Simulation summary

PtP2H2 (space group No. 14) by r²SCAN+rVV10 (remark: without LO-TO splitting) => top zone-centre optical mode 1977 cm-1
Sr3Ru(CN)4 (space group No. 2) by r²SCAN+rVV10 (remark: without LO-TO splitting) => top zone-centre optical mode 1909 cm-1